Task: estimate the DFT-r2SCAN result for a C3≡Si• dangling bond near the SiO2/4H-SiC(1-100) interface (0.2 Å into the 4H-SiC from interface 1, total charge 0, reaction: Si• + H2O → Si-OH + H) (remark: one path at one site in one model; the products have a lower arrangement; not checked against measurements).
Answer: energy of the final state relative to the neutral dangling bond alone and H2O in the gas 0.05 eV